Calculated properties

compound, case, theory, remark, result
reaction NiCl2* + SiCl3* → NiCl* + SiCl4* on Ni/Si-terminated NiSi(010) (axes b < a < c), -, RPBE//rev-vdW-DF2, this method puts whole depositions too far uphill, reaction energy with each species adsorbed separately 0.29 eV
HCOOH* → HCOO* + H* on Rh(111) with 2.5 Me-amd per nm², "1.57 nm² cell, Me-amd: N,N'-dimethylacetamidinate", r2SCAN+rVV10//rev-vdW-DF2, not checked against measurements; the slab's lower magnetic state isn't used, reaction energy with each species adsorbed separately -0.84 eV
reaction Al(N(CH3)2)2(Me-amd)* → Al(N(CH3)2)2* + Me-amd* on Al-terminated Ni2Al3(10-11), "Me-amd: N,N'-dimethylacetamidinate", rev-vdW-DF2, this method puts whole depositions too far uphill, reaction energy with each species adsorbed separately -0.45 eV
dissociation of Al(Me-amd)Cl2* into AlCl2* and Me-amd* on NiAl(100) with Al termination, "Me-amd: N,N'-dimethylacetamidinate", rev-vdW-DF2, this method puts whole depositions too far uphill, reaction energy with each species adsorbed separately 0.42 eV
ring-opening reaction of cyclo[C(CH2C)CHCHCHCH]* to adsorbed CHCHCHCHCCH2C over Ir(100), -, rev-vdW-DF2, not checked against measurements, reaction energy with each species adsorbed separately 0.38 eV
reaction Cu(P(CH3)3)(acac)* → Cu(acac)* + P(CH3)3* on Al/Cu-terminated η2-CuAl(001) (axes b < c < a), acac: acetylacetonate, rev-vdW-DF2, this method puts whole depositions too far uphill, reaction energy with each species adsorbed separately -0.35 eV
the reaction cyclo[C(O)CH2CH2CCHCH2CH2CH]* + O* → cyclo[C(O)CCH2CH2CHCCH2CH2]* + OH* on Pt(111), -, optB88-vdW//rev-vdW-DF2, not checked against measurements, reaction energy with each species adsorbed separately 0.00 eV
splitting of MoO(CH2CHCH2)* into co-products MoO* and CH2CHCH2* on the (111) face of molybdenum, -, optB88-vdW//rev-vdW-DF2, this method puts whole depositions too far uphill, reaction energy with each species adsorbed separately 0.13 eV
oxygen transfer to the surface (MoOCl4* → MoCl4* + O*) on tetragonal MoSi2(112) with Si termination and an initial Si adatom density of 16.9 nm⁻², supercell area of 1.24 nm², r2SCAN+rVV10//rev-vdW-DF2, this method puts whole depositions too far uphill; the surface itself rearranges; the layer rearranges into a lower form than its reference; the layer has a lower arrangement that the search missed, reaction energy with each species adsorbed separately -1.42 eV
Ru(10-10) with 6.5×10¹⁴ Cl/cm² on its terrace, "etch step *RuO2 + *Cl → RuO2Cl(g) (the Ru is an adatom, and takes Cl from the terrace), 0.92 nm² supercell", rev-vdW-DF2//r2SCAN+rVV10, not checked against measurements; its electronic state is in doubt; r2SCAN+rVV10's magnetism here may be an artefact; the open-shell product is less sure, net reaction energy after product desorption 5.19 eV; energy change on desorption of the gaseous product 4.97 eV
reaction Ti(CH3)2Cp2* + H* → Ti(CH3)2(Cp)* + CpH* on Si/Ti-terminated C54-TiSi2(131) (axes a < b < c), -, optB88-vdW//rev-vdW-DF2, this method puts whole depositions too far uphill, reaction energy with each species adsorbed separately -1.24 eV
Ge(110) surface with all other surface sites capped by H, "reaction SiH2CH3* + H* → SiH2* + CH4(g) (elimination from an adsorbed fragment; the group's CH3 leaves with the other site's H) at two bonded surface atoms (Ge-SiH2CH3 and Ge-H), 1.36 nm² supercell", rev-vdW-DF2//r2SCAN+rVV10, not checked against measurements, "E_rxn to the isolated products, best site sampled 1.26 eV"
reaction Al(CH3)(Cp)* → Al(Cp)* + CH3* on Al-terminated D023-ZrAl3(110), -, RPBE//rev-vdW-DF2, this method puts whole depositions too far uphill, reaction energy with each species adsorbed separately -0.32 eV
CH3OH* → CH2OH* + H* on Hf/N-terminated HfN(100), -, RPBE//rev-vdW-DF2, not checked against measurements, reaction energy with each species adsorbed separately -0.23 eV
the reaction AlH(CH3)2* → Al(CH3)2* + H* on Al-terminated RuAl(100) precovered with 2.5 acac per nm², "1.61 nm² cell, acac: acetylacetonate", optB88-vdW//rev-vdW-DF2, this method puts whole depositions too far uphill, reaction energy with each species adsorbed separately 0.01 eV
non-crystalline ZnSnO3, "reaction Zn-O + HF → Zn-F + H-O of one molecule with one Zn-O bond, at one 2 Å bond picked for a low transition state and for a low product, with the attacked Zn bonded to 4 O, and the leaving O to 1 Zn and 2 Sn at angles of 102° and 117° to the bond", r2SCAN on r2SCAN+rVV10 geometries, the same calculation in r2SCAN+rVV10 missed its lab check on reaction energies; a learned potential made the glass; other bonds change too; the search is unsure in glasses with a metal; the molecule falls apart with no barrier; the attacked bond doesn't fully break; includes a lasting rearrangement of the glass, overall reaction energy from the free gas molecule and guest-free glass to the product (negative if downhill) -1.52 eV
otherwise bare InN(10-10), "reaction GaCl2* + H* → GaCl* + HCl(g) (elimination from an adsorbed fragment; the group's Cl leaves with the other site's H) at two bonded surface atoms (In-H and N-GaCl2), 1.61 nm² supercell", rev-vdW-DF2//r2SCAN+rVV10, not checked against measurements; the surface rearranged as it relaxed, energy of reaction to the separated products 1.04 eV
the reaction cyclo[CH(SiI3)CHCHCHCH]* → cyclo[CH(SiI2)CHCHCHCH]* + I* on Si-terminated ZrSi2(021) (axes c < a < b), -, RPBE//rev-vdW-DF2, not checked against measurements, reaction energy with each species adsorbed separately -0.55 eV
"SiH2I2* → SiHI2* + H* on Si-terminated RhSi(011) (MnP type, b < a < c) with 8.2 I nm⁻² preadsorbed", supercell area of 1.58 nm², r2SCAN+rVV10//rev-vdW-DF2, "not checked against measurements; the layer rearranges into a higher form than its reference, and a lower one may exist", reaction energy with each species adsorbed separately 1.41 eV
the reaction Co(iPr-dad)* → Co* + iPr-dad* on Co/Si-terminated CoSi2(110), "iPr-dad: 1,4-diisopropyl-1,4-diazabutadiene", rev-vdW-DF2, this method puts whole depositions too far uphill, reaction energy with each species adsorbed separately -0.30 eV
CHCCHCCF2* → CCCHCCF2* + H* step on a θ-CuAl2(101) slab with mixed Al/Cu termination, -, r2SCAN+rVV10//rev-vdW-DF2, not checked against measurements, reaction energy with each species adsorbed separately 0.09 eV
bare bixbyite Y2O3(111), "ligand transfer O* + COF2 → O-COF* + F*, which hands F to a top Y atom (originally bonded to 5 O), 1.94 nm² cell", HSE06-D3(BJ)//r2SCAN+rVV10, not checked against measurements; a halogen has also taken the site of a surface O; the ligand ends on another atom, "reaction energy relative to the separated reactants, at the most favorable site found -4.12 eV"
reaction H2O* + O* → 2 OH* on Al/Rh-terminated RhAl(110) precovered with 6.9 Al(CH3) per nm², supercell area of 1.01 nm², RPBE//rev-vdW-DF2, "not checked against measurements; an adsorbed state may be short-lived; the surface itself rearranges; the layer rearranges into a higher form than its reference, and a lower one may exist", reaction energy with each species adsorbed separately -0.27 eV
reaction W((CH3)3CN)2(N(CH3)2)2* → W((CH3)3CN)2(CH3NCH2)(N(CH3)2)* + H* on Si-terminated tetragonal WSi2(112), -, r2SCAN+rVV10//rev-vdW-DF2, this method puts whole depositions too far uphill, reaction energy with each species adsorbed separately -0.12 eV
non-crystalline InGaZnO4, "reaction Zn-O + NH3 → Zn-NH2 + H-O of one molecule with one Zn-O bond, at one 1.97 Å bond picked for a low transition state, with the attacked Zn bonded to 5 O, and the leaving O to 2 Zn, 1 Ga and 1 In at angles of 91°, 104° and 148° to the bond", PBE0-D3(BJ) on r2SCAN+rVV10 geometries, the same calculation in r2SCAN+rVV10 missed its lab check on reaction energies; a learned potential made the glass; other bonds change too; the search is unsure in glasses with a metal; the attacked bond doesn't fully break; includes a lasting rearrangement of the glass, overall reaction energy from the free gas molecule and guest-free glass to the product (negative if downhill) -0.27 eV
GaAs(110) passivated by one OH on each outermost Ga and one H on each outermost As, "etch step *Ga + *AsH + HCl(g) + H2O(g) → *Ga-Cl + *AsH-H + H2O(g) (HCl splitting its H-Cl bond over Ga and AsH, with H2O as the proton's relay), 1.35 nm² supercell", r2SCAN+rVV10, "not checked against measurements; other bonds change too; the surface is metastable, as it has a lower form", "ΔE_rxn (separated reactants → separated products, most favourable site found) -0.24 eV"
β-Si3N4(0001) with 6.0 × 10¹⁴ NH2/cm² and 6.0 × 10¹⁴ NH/cm², "etch step (*N)2HfF2 + HF(g) → (*N)HfF3 + *NH (HF breaking the Hf-N back bond; once the site has reacted with 1 HF; Hf in place of the reacting Si atom; the site also has a dative bond to *NH; the site also has a dative bond to *NH2), cell area 1.50 nm²", r2SCAN+rVV10, not checked against measurements; other bonds change too, reaction energy at the most favourable site found (product relative to separated reactants) -1.50 eV
reaction Hf(cyclo[CCHCHCHCH])(CH3)2(Cp)* → Hf(CH3)2(Cp)* + cyclo[CCHCHCHCH]* on Si-terminated HfSi(210) (axes b < c < a), -, rev-vdW-DF2, "this method puts whole depositions too far uphill; an adsorbate's ring lies on the surface, and has nearly left its metal", reaction energy with each species adsorbed separately -0.68 eV
non-crystalline La2Si2O7, "reaction Si-O + H2 → Si-H + H-O of one molecule with one Si-O bond, at one typical 1.61 Å bond of the attacked SiO4 unit, leaving O shared by 1 Si and 2 La, its other bonds at 100° and 143° to this one", rev-vdW-DF2 on r2SCAN+rVV10 geometries, the same calculation in r2SCAN+rVV10 missed its lab check on reaction energies; a learned potential made the glass; other bonds change too; the search is unsure in glasses with a metal; the attacked bond doesn't fully break, overall reaction energy from the free gas molecule and guest-free glass to the product (negative if downhill) 1.01 eV
monoclinic HfO2(-111) with hydroxyl coverages of 2.3 OH/nm² (terminal) and 2.3 OH/nm² (bridging), "reaction O-H* + FeCp2 → O-Fe(C5H5)* + CpH (first ligand exchange), 1.31 nm² supercell", ωB97M-V//r2SCAN+rVV10, not checked against measurements; the path was followed in a higher electronic state, "energy of the adsorbed products relative to the separated reactants, before desorption 0.66 eV; ΔE_des of the gaseous product -0.37 eV"
non-crystalline GeSe, "reaction Ge-Ge + NH3 → Ge-NH2 + H-Ge of one molecule with one Ge-Ge bond, representative site, bond length 2.64 Å, first shell of attacked Ge: 2 Se + 1 Ge, first shell of leaving Ge: 2 Se + 2 Ge at 109°, 111°, 131° to the bond", r2SCAN+rVV10, this method missed its lab check on reaction energies; a learned potential made the glass; other bonds change too; includes a lasting rearrangement of the glass, overall reaction energy from the free gas molecule and guest-free glass to the product (negative if downhill) 1.93 eV
adsorbate-free GaSb(110), "etch step (*F)(*SbH)GaF2 → the surface without it + GaF3(g) (GaF3 leaving; once the site has reacted with 3 HF), 1.58 nm² supercell", ωB97M-V//r2SCAN+rVV10, not checked against measurements, net reaction energy after product desorption 1.63 eV